First-principles data

Calculations on CoMoP2 (P63/mmc) with r2SCAN meta-GGA yield a C11 of 353 GPa, a C12 of 142 GPa, a C13 of 142 GPa, a C33 of 430 GPa and a C44 of 158 GPa.